[HSE06 (relaxed in HSE06) + transition-state theory with r2SCAN prefactors] H_i defect in amorphous In-Ga-Zn oxide, cation ratio In:Ga:Zn = 3:1:1, 168-atom cell, configuration 7 (remark: a learned potential made the glass; the activation energy is too high, to judge by measurements): log10 of the defect's diffusivity in cm²/s (charge +1, at 100 °C) = -17.8, log10 of the defect's diffusivity in cm²/s (charge +1, at 200 °C) = -14.3, log10 of the defect's diffusivity in cm²/s (charge +1, at 300 °C) = -12.0, log10 of the defect's diffusivity in cm²/s (charge +1, at 400 °C) = -10.4
[ωB97M-V//ωB97X-D3(BJ)] gaseous TiCpCl⁺, cation of: chloro(cyclopentadienyl)titanium: ground-state spin multiplicity = 2
[scalar-relativistic PBE0] pair of neutral Cu and Hf atoms in vacuum, lowest-energy state found, with respect to the isolated atoms (remark: not checked against measurements): interaction energy (0.8 Å apart) = 402.6 eV, interaction energy (0.9 Å apart) = 235.0 eV
[r2SCAN+rVV10 with PBEsol's Born charges and ε∞] perovskite SrTiO3, (110) film clamped to the lattice of CaRuO3, space group Imm2, pseudocubic axes a ≤ b, single domain at 0 K and fixed strain (remark: this method missed its lab check; functionals disagree on whether it's polar; seems to include a switch that may be irreversible; the cell is polar, so this may be a frozen ferroelectric's response; omits the quantum motion that keeps real SrTiO3 non-polar): permittivity between fields of ±1 MV/cm (normal to the film) = 248, polarization induced by 1 MV/cm (normal to the film, in the stiffer sense) = 16.63 μC/cm², energy density stored at 1 MV/cm (normal to the film, in the stiffer sense) = 5.65 J/cm³
[HSE06 (partly with r2SCAN force constants) + T-matrix and Boltzmann transport] zinc-blende SiC, H replacing C, defect charge +1, off-center H resembling an interstitial next to a vacancy, scattering by free carriers excluded, 1e20 defects per cm³ (remark: the same calculation in r2SCAN missed its lab check on dopants that give free carriers; the defect's scattering is probably a little low; from a small supercell, whose images affect the defect strongly): mean phonon-defect scattering rate from the force-constant change alone (2 THz) = 1.9 ns⁻¹, mean phonon-defect scattering rate from the force-constant change alone (3 THz) = 25 ns⁻¹, mean phonon-defect scattering rate from the force-constant change alone (4 THz) = 290 ns⁻¹, mean phonon-defect scattering rate from the force-constant change alone (6 THz) = 220 ns⁻¹, mean phonon-defect scattering rate from the force-constant change alone (8 THz) = 160 ns⁻¹, mean phonon-defect scattering rate from the force-constant change alone (12 THz) = 110 ns⁻¹
[r²SCAN] HfO2 (polar orthorhombic, No. 29) doped with Gd on 3.12% of cation sites and F on 1.56% of anion sites, cell and ions relaxed to zero stress, single Hf31GdO63F SQS cell: mean static permittivity (at fixed strain) = 21.6, static permittivity along the long axis a (at fixed strain) = 19.1, static permittivity along b (at fixed strain) = 23.5, static permittivity along the polar axis c (at fixed strain) = 22.2
[HSE06] ZnInGaO4 (R3m), Li replacing Ga: zero phonon line (electron capture at charge -1) = 1.45 eV, relaxation energy (electron capture at charge -1) = 1.16 eV, mean phonon energy (electron capture at charge -1) = 46 meV, lower bound on the Huang Rhys factor (electron capture at charge -1) = 25.3, classical barrier to nonradiative capture (electron capture at charge -1) = 0.02 eV
[B2GP-PLYP-D3(BJ)//ωB97X-D3(BJ)] gas-phase dissociative electron attachment e⁻ + SnCl3(OPh) → SnCl3⁻ + OPh (remark: not checked against measurements; spin-contaminated): thermochemical threshold energy at 0 K = -1.57 eV
[ωB97M-V/SMD//B3LYP-D4] reaction in which aqueous H2O2 oxidizes the silicon–silicon bond of the Si(SiH3)(SnH3)(OH)-SiH3 cluster model for SiGeSn, one-step oxidation pathway at c_etchant = 1 M, model with 3 additional explicit H₂O (remark: this method missed its lab check; the change with temperature is unreliable; a lower path may exist; probably too high, as this functional overestimates saddles with a long O-O bond): Gibbs energy barrier at 80 °C (largest rise from the reactants or any minimum reached first) = 151.8 kJ/mol, log10 of the Eyring rate per bond in s⁻¹ (80 °C, 1 mol/L of etchant) = -9.6
[LDA] Al0.75Sc0.25N in the flat-layer P6_3/mmc-type hexagonal structure (planarity imposed), 16.7% of cation sites occupied by Gd, cell and ions relaxed to zero stress, single Al28Sc12Gd8N48 SQS cell (remark: not checked against measurements): lattice constant a = 3.493 Å, lattice constant c = 4.412 Å
[HSE06 on r2SCAN+rVV10 geometries] ZrO2 (polar orthorhombic, Pca2_1) co-doped with Gd on 12.5% and Si on 6.25% of cation sites, with charge-compensating vacancies on 3.12% of the O sublattice, cell and ions relaxed to zero stress, single Zr26Gd4Si2O62 SQS cell (remark: not checked against measurements; the polar phase is strongly distorted; 4f levels left out): calculated band gap (counting any defect levels) = 5.4 eV
[r2SCAN with HSE06 band edges] cubic SrTiO3 (Pm-3m), Li replacing Sr (remark: the host's gap is unsure; the carriers probably lie mostly on the host's atoms; this method missed its lab check): transition level above valence band (+1/-1) = 0.56 eV, transition level below conduction band (+1/-1) = 2.77 eV
[RPBE] GaAs (F-43m), periodically ordered alloy containing 1 P_As per 4 As lattice sites, charge-neutral Ga4As3P cell with P-43m symmetry, sheared on the (111) plane in the [11-2] direction, remaining stresses relaxed to zero (remark: not checked against measurements; another distortion may set in much earlier; earlier instabilities weren't tested): ideal shear strength (first peak of the true stress) = 5.62 GPa, engineering shear strain at the peak stress = 31.5 %, change in the ideal shear strength from the pure host's = 6.1 %
[RPBE//rev-vdW-DF2] CH3C(CH)NCHCHNC(CH)CH3 adsorbed on Al/Ni-terminated NiAl(110) (remark: the same calculation in rev-vdW-DF2 missed its lab check): formation energy (against CH4(g), NH3(g) and H2(g)) = 11.85 eV
[ωB97M-V/C-PCM//B3LYP-D4] Si–O bond-breaking reaction of Si(OH)2F-OSi(OH)3 (SiO2 cluster model) in water with NH2OH as the O-nucleophile, with 3 extra explicit water molecules and 1 M etchant, via an associative route (remark: this method missed its lab check; in ωB97M-V/SMD it lies below a neighboring minimum, so is no barrier from that side): Gibbs energy of the second transition state relative to the separated reactants (3 H transfers, 25 °C) = 73.1 kJ/mol
[rev-vdW-DF2] an adlayer of atomic F on Al/Rh-terminated RhAl(110), 1.01 nm² cell: work function (7.9 per nm²) = 6.68 eV, mean Bader charge per adsorbate (7.9 per nm²) = -0.83 e
[rev-vdW-DF2] surface reaction Pt(CH3)2* + O* ⟶ Pt(CH2)(CH3)* + OH* on the Pt(111) slab (remark: this method puts whole depositions too far uphill): reaction energy (each species adsorbed separately) = -0.31 eV
[B2GP-PLYP-D3(BJ)//ωB97X-D3(BJ)] CH3⁻ + CH3CHNCH(CH3)2 fragmentation channel in DEA to gaseous NiPr2, parent molecule: diisopropylaminyl radical (remark: not checked against measurements): thermochemical threshold energy at 0 K = 0.73 eV
[rev-vdW-DF2] amorphous SiO2 with a surface OH density of 4.1 nm⁻², band of the Si-O stretch of OH bonded to Si (mixed with the Si-O stretch of O bonded to Hf and Si; motion of the slab's own bonds; 2 modes per cell) at the reacting site after the step O-H* + O-Hf(C5H5)(NMe2)2* → (O)2Hf(C5H5)(NMe2)* + HNMe2 (earlier: HfCp(NMe2)3 binds at O-H and loses NMe2 as HNMe2), supercell cross-section 1.5 nm² (remark: one small patch, and a learned potential made the glass; the product may have lower forms): mean length of the stretching bonds = 1.620 Å
[rev-vdW-DF2//r2SCAN+rVV10] bare W(110) slab, reaction HfCp(NMe2)3 → C11H22HfN3* + H* (by C-H scission; HfCp(NMe2)3 = (cyclopentadienyl)tris(dimethylamido)hafnium) at a full inhibitor layer of thiophene (bound by thiophene → C4H4S*; 2.7 per nm²), less one molecule per cell,, simulation cell cross-section 1.48 nm² (remark: not checked against measurements; from a constrained structure, not a true saddle; its electronic state is in doubt; the true top may be higher): transition-state energy (relative to the separated reactants) = -0.75 eV, activation barrier (from the adsorbed state) = 0.15 eV, shift of the transition-state energy by the inhibitor (inhibited less uninhibited surface, each at its best site) = 1.91 eV
[PBE0-D3(BJ)] gaseous Al(dmap)(CH3)2, dmap: 1-dimethylamino-2-propoxide: Al-C distance (centre to ligand) = 1.971 Å, Al-N distance (centre to ligand) = 2.073 Å, Al-O distance (centre to ligand) = 1.758 Å, intrinsic atomic orbital charge on the central Al = 1.17 e, Bader charge on the central Al = 2.40 e
[r2SCAN-D4//ωB97X-D3(BJ)] gas-phase dissociative ionization e⁻ + SiHMe(OEt) → SiMe(OEt) + H⁺ + 2 e⁻ (remark: not checked against measurements): thermochemical threshold energy at 0 K = 16.09 eV
[rev-vdW-DF2 with HSE06 band edges] YAl3N4 (Cm), In replacing Y, ordered compound, μi set to the pure elements (remark: not checked against measurements): formation energy with Fermi level in mid gap = 2.26 eV, most stable charge with Fermi level in mid gap = 0.00 e
[transition-state theory on optB88-vdW//r2SCAN+rVV10] bare Cu(111) slab, reaction Hf(NMe2)4 → Hf(NMe2)3* + NMe2* (Hf(NMe2)4 = tetrakis(dimethylamido)hafnium) at a full inhibitor layer of iodoethane (bound by EtI → C2H5* + I*; 2.7 per nm²), 1.48 nm² surface unit cell, gas-phase pressure of 10 Pa (remark: not checked against measurements; an unconfirmed saddle; the inhibitors move aside, over an unknown barrier; the product can fall back, so it assumes a further step that takes 1 s; with estimated vibrations): log10 of the net rate per site in s⁻¹, ignoring competing reactions (150 °C) = -18.8, log10 of the net rate per site in s⁻¹, ignoring competing reactions (250 °C) = -18.7, log10 of the net rate per site in s⁻¹, ignoring competing reactions (350 °C) = -18.7
[RPBE//rev-vdW-DF2] adsorbed NH2NH on Mo(110) with preadsorbed Br at 5.3 atoms/nm², cell cross-section 1.12 nm^2 (remark: the same calculation in rev-vdW-DF2 missed its lab check on clean surfaces; the layer rearranges into a higher form than its reference, and a lower one may exist): formation energy (against NH3(g) and H2(g)) = 1.23 eV, change in adsorption energy from the clean surface (positive if weaker) = 0.67 eV
[harmonic transition-state theory on RPBE//rev-vdW-DF2] the reaction CH2N* → HCN* + H* on Mo/N-terminated β-Mo2N(001): log10 of the forward rate constant in s⁻¹ (200 °C) = 8.9, log10 of the forward rate constant in s⁻¹ (300 °C) = 9.6, log10 of the forward rate constant in s⁻¹ (400 °C) = 10.1, log10 of the backward rate constant in s⁻¹ (300 °C, per site at unit coverages) = 9.0
[r2SCAN ΔSCF on r2SCAN+rVV10 geometries] bare NiSi(010), in the setting Pnma, whose b is the shortest axis, F atom (bonded to Si of the surface) of reacted CF2 (split into CF (on Ni and Si) and F (on Si)), coverage 0.89 per nm² (remark: not checked against measurements; the thin slab distorts; the surface is metastable, as it has a lower form; other products may be lower): core-level F 1s binding-energy shift (relative to F bonded to C in gaseous CF2, after adding the adsorbate-free surface's work function) = -5.81 eV, initial-state part of the F 1s shift (relative to F bonded to C in gaseous CF2, after adding the adsorbate-free surface's work function) = -2.41 eV, final-state (screening) part of the F 1s shift (relative to F bonded to C in gaseous CF2, after adding the adsorbate-free surface's work function) = -3.40 eV
[r2SCAN+rVV10//rev-vdW-DF2] the reaction RuCl4* + H* → RuCl3* + HCl* on Ru(0001) (remark: the same calculation in rev-vdW-DF2 missed its lab check; probably too high; only an estimate, as no saddle converged; the top lies below the separated reactants or products): activation barrier from the separately adsorbed reactants = 1.93 eV
[r²SCAN] amorphous In-Ga oxide (In:Ga = 2:1), O atom (bonded to 1 In and 2 Ga; to 2 In and 2 Ga without the defect; 3.82 Å from the defect) at an O vacancy holding two H (charge +2; as one H on metal and a hydroxyl; the missing O was bonded to 4 In; nearest metals In at 2.1 Å, In at 2.2 Å, In at 2.3 Å, In at 2.6 Å and In at 3.6 Å) (remark: not checked against measurements; a learned potential made the glass; without the cell's charged background, about 0.2 eV higher per unit of positive charge; with the core hole its sign may differ): initial-state O 1s binding-energy shift (relative to its element's mean in the defect-free film) = -0.42 eV, initial-state O 1s binding-energy shift (relative to the same atom without the defect) = 0.09 eV
[RPBE//r2SCAN+rVV10] TiN(111) with a full monolayer of O at the next-layer N lattice sites and 1/3 ML H bonded to O, reaction O-H* + HfCp2Me2 → O-Hf(C5H5)2Me* + CH4 (HfCp2Me2 = bis(cyclopentadienyl)dimethylhafnium), simulation cell cross-section 0.93 nm² (remark: r2SCAN+rVV10 missed its lab check on barriers; a higher saddle may lie on the way): activation barrier (from the adsorbed state) = 0.81 eV, transition-state energy (relative to the separated reactants) = 1.08 eV
[r²SCAN] Σ65 (970)[001] symmetric tilt grain boundary in bcc Ta: shortest Ta-Ta distance = 2.62 Å
[PBEsol] ScCuSi (P-62m), r2SCAN structure: ballistic conductance per area (across the (0001) plane) = 0.233 ×10¹⁵ S/m², ballistic conductance per area (across the (10-10) plane) = 0.148 ×10¹⁵ S/m², ballistic conductance per area (across the (11-20) plane) = 0.143 ×10¹⁵ S/m², ballistic conductance per area (across the (10-11) plane) = 0.213 ×10¹⁵ S/m²